First-principles data

1. hafnium diarsenide (P4/nmm, #129): r²SCAN shear modulus of elasticity 56 GPa, Young's modulus 145 GPa
2. BaAu2Bi4 (P42/mnm, #136): r2SCAN+rVV10 shear modulus of elasticity 14 GPa, Young's modulus 40 GPa
3. BaLa3Te4 (Cmmm, #65): PBEsol shear modulus of elasticity 25 GPa, Young's modulus 65 GPa
4. Mn6GaSnC2 (P4/mmm): r²SCAN shear modulus of elasticity 65 GPa, Young's modulus 161 GPa
5. Sr2SnO4 (P42/ncm): r²SCAN shear modulus of elasticity 57 GPa, Young's modulus 148 GPa
6. monoclinic Cu2GeS3 (Cc): r²SCAN shear modulus of elasticity 37 GPa, Young's modulus 96 GPa
7. Sc2Mg2Ni (I4/mmm, #139): r2SCAN+rVV10 shear modulus of elasticity 33 GPa, Young's modulus 84 GPa
8. Nb10Ge7 (P-31m, #162): r²SCAN shear modulus of elasticity 97 GPa, Young's modulus 247 GPa
9. stillwellite-type BaBAsO5: r²SCAN shear modulus of elasticity 44 GPa, Young's modulus 112 GPa
10. double perovskite Sr2ZnUO6: PBEsol shear modulus of elasticity 43 GPa, Young's modulus 117 GPa
11. Ba2CdP2 (Cmc21): r²SCAN shear modulus of elasticity 24 GPa, Young's modulus 61 GPa
12. Na3Ba3Au2 (P-62m): r²SCAN shear modulus of elasticity 6 GPa, Young's modulus 17 GPa
13. Li4V5O10 (P1, #1): r2SCAN+U shear modulus of elasticity 69 GPa, Young's modulus 171 GPa
14. Zr2Ni2In (P4/mbm): r²SCAN shear modulus of elasticity 65 GPa, Young's modulus 168 GPa
15. Zr2Se (P63/mmc, #194): r²SCAN shear modulus of elasticity 56 GPa, Young's modulus 144 GPa
16. CdMn15O4F24 (Cm, #8): r2SCAN+U shear modulus of elasticity 39 GPa, Young's modulus 106 GPa
17. ordered Mg0.5Cd0.5GeP2 (I-4, #82): r2SCAN+rVV10 shear modulus of elasticity 37 GPa, Young's modulus 94 GPa
18. AgAlSnSe4 (I-4, #82): r²SCAN shear modulus of elasticity 15 GPa, Young's modulus 40 GPa
19. MgCd4Te5 (I-4): r2SCAN+rVV10 shear modulus of elasticity 13 GPa, Young's modulus 36 GPa
20. Cu2HgSiS4 (Pmn21): r2SCAN+rVV10 shear modulus of elasticity 30 GPa, Young's modulus 80 GPa
21. Pd3Pt2 (I4/mmm, #139): PBEsol shear modulus of elasticity 63 GPa, Young's modulus 175 GPa
22. Sr23Hf4SnO32 (Cmmm, #65): r²SCAN shear modulus of elasticity 58 GPa, Young's modulus 144 GPa
23. TiSn2 (Fddd): r2SCAN+rVV10 shear modulus of elasticity 38 GPa, Young's modulus 98 GPa
24. Sc2Mg (Cmcm, #63): r2SCAN+rVV10 shear modulus of elasticity 26 GPa, Young's modulus 68 GPa
25. CsNa3Li12Ge4O16 (I4/m): r²SCAN shear modulus of elasticity 37 GPa, Young's modulus 95 GPa
26. Zn3Ni2Mn4O12 (C2/c): r2SCAN+U shear modulus of elasticity 70 GPa, Young's modulus 187 GPa
27. holmium tritelluride (Cmcm, #63): r2SCAN+rVV10 shear modulus of elasticity 26 GPa, Young's modulus 65 GPa
28. Heusler Co2HfSn (Fm-3m, #225): r²SCAN shear modulus of elasticity 93 GPa, Young's modulus 236 GPa
29. Hg24Zn7NbSe32 (I-42m): r2SCAN+rVV10 shear modulus of elasticity 15 GPa, Young's modulus 40 GPa
30. BaPd5As3 (Cmcm, #63): r²SCAN shear modulus of elasticity 37 GPa, Young's modulus 100 GPa
31. RhCuAl2 (Fm-3m, #225): r²SCAN shear modulus of elasticity 61 GPa, Young's modulus 165 GPa
32. Mg4Cu (P4/mbm): r²SCAN shear modulus of elasticity 22 GPa, Young's modulus 57 GPa